Simulation summary

When NaCoMnO4 in Pmmn (element: Na, temperature: 600, vacancies: 2) is calculated with PET-OMat corrected by r2SCAN, by classical dynamics, the log₁₀ D_tr of Na (or upper bound) at 600 K for a vacancy fraction of 2% on its sublattice (classical MD, DFT-corrected potential) is -6.02 cm²/s and the logarithm of the sodium ion conductivity (or its upper limit) at 600 K with 2% vacancies on the sodium sublattice is -1.10 log₁₀ of S/cm.